A (0 1 0)-oriented surface of Hg2ZnTe3 (space group Imm2) (13.8 Å film) was studied in HSEsol, where its theoretical E_g (direct) equals 1.127 eV. A (0 1 0)-oriented surface of ordered In0.2Ga0.8P (space group Cm) (3.9 Å film) was studied in LDA, where its theoretical E_g (direct) equals 2.004 eV. Within SCAN, B3NP2 (space group Imm2) is found to have a theoretical E_g (direct) of 1.427 eV. A (100)-oriented film of LaZnSbO (about 8 Å thick (on the ordered crystal's own axes), with Bi for the outermost Sb) was studied in GGA-PBEsol, where its theoretical E_g (direct) equals 0.239 eV. Within HSE06@PBE, a (0 1 0)-oriented surface of Al2GaAs3 (space group Imm2) (18.3 Å film) is found to have a theoretical E_g (direct) of 2.223 eV. Within HSE06@PBE, SiGe5 (space group I-4m2) is found to have a theoretical E_g (direct) of 1.001 eV. ordered Sn0.5Ge0.5O2 (space group P21/c) was studied in SCAN, where its theoretical E_g (direct) equals 1.654 eV. Within GGA-PBEsol, a (1 1 0)-oriented surface of ordered Sn0.5Ge0.5 (space group F-43m) (4.3 Å film, hydrogen-capped) is found to have a theoretical E_g (direct) of 1.826 eV.